monoclinic zirconium oxide (P2_1/c), Ta-Ge pair (TaZr–GeZr), charge -1, atom: Ge with 3 O at 1.93 to 2.03 Å, part of the defect | r²SCAN | ground-state partial charge on germanium from Bader analysis 1.43 e